Computed values

r²SCAN run on Zr5SiBi3 [P63/mcm] finished: average partial charge on zirconium by Bader partitioning = 1.12 e, average partial charge on silicon by Bader partitioning = -1.46 e, average partial charge on bismuth by Bader partitioning = -1.39 e
r²SCAN run on AmPd2Au3 [P6/mmm] finished: modulus of the Am atomic spin moment with SO coupling = 6.21 μ_B